V2Mn3Fe4Si3 (space group P-3m1), double counting: fixed, bands: r2scan, kelvin: 600
functional: r2SCAN+DMFT at 600 K with a fixed double counting
sensitivity of the electrical resistivity to a factor-of-ten decrease in the assumed scattering rate: 9 %
DMFT-calculated S²/ρ in the PM phase at 600 K: 1.8 μW/(cm K²)
paramagnetic DMFT electronic thermal conductivity at 600 K: 2.1 W/m-K

K3BaMn6Ga2As8 (space group P-3m1), double counting: fixed, bands: r2scan, kelvin: 600
functional: r2SCAN+DMFT at 600 K with a fixed double counting
sensitivity of the electrical resistivity to a factor-of-ten decrease in the assumed scattering rate: 4 %
DMFT-calculated S²/ρ in the PM phase at 600 K: 3.3 μW/(cm K²)
paramagnetic DMFT electronic thermal conductivity at 600 K: 1.0 W/m-K

Ba3PbNiCrRe2O12 (space group R3m), double counting: following, bands: r2scan, kelvin: 600
functional: r2SCAN+DMFT at 600 K
sensitivity of the electrical resistivity to a factor-of-ten decrease in the assumed scattering rate: 56 %

NaCu3O4 (space group Pm-3n), double counting: following, bands: r2scan, kelvin: 600
functional: r2SCAN+DMFT at 600 K
sensitivity of the electrical resistivity to a factor-of-ten decrease in the assumed scattering rate: 43 %
paramagnetic DMFT electronic thermal conductivity at 600 K: 8.2 W/m-K

Mn8FeGe7N16 (space group I-4), double counting: fixed, bands: r2scan, kelvin: 600
functional: r2SCAN+DMFT at 600 K with a fixed double counting
sensitivity of the electrical resistivity to a factor-of-ten decrease in the assumed scattering rate: 28 %
DMFT-calculated S²/ρ in the PM phase at 600 K: 0.0 μW/(cm K²)
paramagnetic DMFT electronic thermal conductivity at 600 K: 0.4 W/m-K

FeZnGa2 (space group P42/mnm), double counting: fixed, bands: r2scan, kelvin: 600
functional: r2SCAN+DMFT at 600 K with a fixed double counting
sensitivity of the electrical resistivity to a factor-of-ten decrease in the assumed scattering rate: 35 %
paramagnetic DMFT electronic thermal conductivity at 600 K: 5.4 W/m-K

CsFe4Te4 (space group Cmmm), double counting: fixed, bands: r2scan, kelvin: 600
functional: r2SCAN+DMFT at 600 K with a fixed double counting
sensitivity of the electrical resistivity to a factor-of-ten decrease in the assumed scattering rate: 2 %
paramagnetic DMFT electronic thermal conductivity at 600 K: 1.6 W/m-K

Mg2RuIrO6 (space group R3), double counting: fixed, bands: r2scan, kelvin: 600
functional: r2SCAN+DMFT at 600 K with a fixed double counting
sensitivity of the electrical resistivity to a factor-of-ten decrease in the assumed scattering rate: 24 %
DMFT-calculated S²/ρ in the PM phase at 600 K: 1.3 μW/(cm K²)
paramagnetic DMFT electronic thermal conductivity at 600 K: 5.2 W/m-K

rutile VO2 (space group P42/mnm), double counting: following, bands: r2scan, kelvin: 600
functional: r2SCAN+DMFT at 600 K
sensitivity of the electrical resistivity to a factor-of-ten decrease in the assumed scattering rate: 43 %
paramagnetic DMFT electronic thermal conductivity at 600 K: 8.5 W/m-K

CoWN2 (space group P63/mmc), double counting: following, bands: r2scan, kelvin: 600
functional: r2SCAN+DMFT at 600 K
sensitivity of the electrical resistivity to a factor-of-ten decrease in the assumed scattering rate: 23 %
paramagnetic DMFT electronic thermal conductivity at 600 K: 5.8 W/m-K

Sr2LaV2O7 (space group I4/mmm), double counting: following, bands: r2scan, kelvin: 600
functional: r2SCAN+DMFT at 600 K
sensitivity of the electrical resistivity to a factor-of-ten decrease in the assumed scattering rate: 30 %
paramagnetic DMFT electronic thermal conductivity at 600 K: 4.1 W/m-K

MnFeRu2Ga2 (space group P-3m1), double counting: fixed, bands: r2scan, kelvin: 600
functional: r2SCAN+DMFT at 600 K with a fixed double counting
sensitivity of the electrical resistivity to a factor-of-ten decrease in the assumed scattering rate: 7 %
DMFT-calculated S²/ρ in the PM phase at 600 K: 0.0 μW/(cm K²)
paramagnetic DMFT electronic thermal conductivity at 600 K: 9.9 W/m-K

Mn2TiGe (space group Fm-3m), double counting: fixed, bands: r2scan, kelvin: 600
functional: r2SCAN+DMFT at 600 K with a fixed double counting
sensitivity of the electrical resistivity to a factor-of-ten decrease in the assumed scattering rate: 23 %
paramagnetic DMFT electronic thermal conductivity at 600 K: 8.3 W/m-K

ThMn2Fe2P12 (space group C2/m), double counting: fixed, bands: r2scan, kelvin: 600
functional: r2SCAN+DMFT at 600 K with a fixed double counting
sensitivity of the electrical resistivity to a factor-of-ten decrease in the assumed scattering rate: 33 %
paramagnetic DMFT electronic thermal conductivity at 600 K: 3.0 W/m-K

6H-BaRuO3 (space group P63/mmc), double counting: fixed, bands: r2scan, kelvin: 600
functional: r2SCAN+DMFT at 600 K with a fixed double counting
sensitivity of the electrical resistivity to a factor-of-ten decrease in the assumed scattering rate: 25 %
paramagnetic DMFT electronic thermal conductivity at 600 K: 5.7 W/m-K

CsK2Fe8Te8 (space group Cm)
functional: r2SCAN+DMFT at 600 K with a fixed double counting
sensitivity of the electrical resistivity to a factor-of-ten decrease in the assumed scattering rate: 1 %
DMFT-calculated S²/ρ in the PM phase at 600 K: 0.1 μW/(cm K²)
paramagnetic DMFT electronic thermal conductivity at 600 K: 1.5 W/m-K

Ba2Mn3GaGeAs3 (space group P1), j: 1.1, double counting: fixed, bands: r2scan, kelvin: 600
functional: r2SCAN+DMFT at 600 K with J = 1.1 eV and a fixed double counting
sensitivity of the electrical resistivity to a factor-of-ten decrease in the assumed scattering rate: 12 %
paramagnetic DMFT electronic thermal conductivity at 600 K: 1.0 W/m-K

Mn3FeSi4 (space group R3), double counting: fixed, bands: r2scan, kelvin: 600
functional: r2SCAN+DMFT at 600 K with a fixed double counting
sensitivity of the electrical resistivity to a factor-of-ten decrease in the assumed scattering rate: 43 %
paramagnetic DMFT electronic thermal conductivity at 600 K: 7.2 W/m-K

Dy4VMn3BeB15 (space group Pm), double counting: fixed, bands: r2scan, kelvin: 300
functional: r2SCAN+DMFT at 300 K with a fixed double counting
sensitivity of the electrical resistivity to a factor-of-ten decrease in the assumed scattering rate: 44 %
paramagnetic DMFT electronic thermal conductivity at 300 K: 2.1 W/m-K

Fe3Al (triiron aluminide) (space group I4/mmm), double counting: fixed, bands: r2scan, kelvin: 600
functional: r2SCAN+DMFT at 600 K with a fixed double counting
sensitivity of the electrical resistivity to a factor-of-ten decrease in the assumed scattering rate: 8 %
DMFT-calculated S²/ρ in the PM phase at 600 K: 1.1 μW/(cm K²)
paramagnetic DMFT electronic thermal conductivity at 600 K: 8.9 W/m-K

Ni12O13 (space group R-3), double counting: following, bands: r2scan, kelvin: 600
functional: r2SCAN+DMFT at 600 K
sensitivity of the electrical resistivity to a factor-of-ten decrease in the assumed scattering rate: 7 %
DMFT-calculated S²/ρ in the PM phase at 600 K: 8.1 μW/(cm K²)
paramagnetic DMFT electronic thermal conductivity at 600 K: 2.5 W/m-K

MnCo2Al3 (space group P-3m1), double counting: fixed, bands: r2scan, kelvin: 600
functional: r2SCAN+DMFT at 600 K with a fixed double counting
sensitivity of the electrical resistivity to a factor-of-ten decrease in the assumed scattering rate: 27 %
paramagnetic DMFT electronic thermal conductivity at 600 K: 11.0 W/m-K

MnFeSi4 (space group Cmce), double counting: fixed, bands: r2scan, kelvin: 600
functional: r2SCAN+DMFT at 600 K with a fixed double counting
sensitivity of the electrical resistivity to a factor-of-ten decrease in the assumed scattering rate: 29 %
paramagnetic DMFT electronic thermal conductivity at 600 K: 2.6 W/m-K

Cu3Rh4O8 (space group R-3m), double counting: following, bands: r2scan, kelvin: 600
functional: r2SCAN+DMFT at 600 K
sensitivity of the electrical resistivity to a factor-of-ten decrease in the assumed scattering rate: 86 %

Fe3CoAs4 (space group Pm), j: 1.2, double counting: fixed, bands: r2scan, kelvin: 600
functional: r2SCAN+DMFT at 600 K with J = 1.2 eV and a fixed double counting
sensitivity of the electrical resistivity to a factor-of-ten decrease in the assumed scattering rate: 25 %
paramagnetic DMFT electronic thermal conductivity at 600 K: 7.4 W/m-K

CoN (space group F-43m)
functional: r2SCAN+DMFT at 600 K
sensitivity of the electrical resistivity to a factor-of-ten decrease in the assumed scattering rate: 80 %

YMnGa (space group Pnma), double counting: fixed, bands: pbesol, kelvin: 600
functional: PBEsol+DMFT at 600 K with a fixed double counting
sensitivity of the electrical resistivity to a factor-of-ten decrease in the assumed scattering rate: 1 %
DMFT-calculated S²/ρ in the PM phase at 600 K: 0.0 μW/(cm K²)
paramagnetic DMFT electronic thermal conductivity at 600 K: 7.2 W/m-K